Crystal	Space group	Theory	SHC for spin along the spin-current direction (r2SCAN) [ħ/e S/cm]	σ_SH (r2SCAN) [ħ/e S/cm]
Pd2SbTe	P-6m2	r2SCAN, intrinsic part, bands filled at 300 K	366	148